Task: estimate the GW (G0W0 from PBEsol) result for In2BP2As (Imm2, No. 44).
Answer: calculated direct gap E_g,dir 1.170 eV